First-principles data

We ran r²SCAN+rVV10 on an F atom (in F4Mo; bonded to Mo, and to Al of the surface; one of 3 alike) of reacted MoF6 (split into F4Mo (on Al) and 2 × F (on Al)) on clean Al(111) (θ = 0.91 nm⁻²) (remark: other products may be lower) and found that its r(F-Mo) is 2.07 Å, its adsorbate–surface F–Al bond length is 1.86 Å and its height above the topmost non-hydrogen atom of the adsorbate-free surface is 1.9 Å.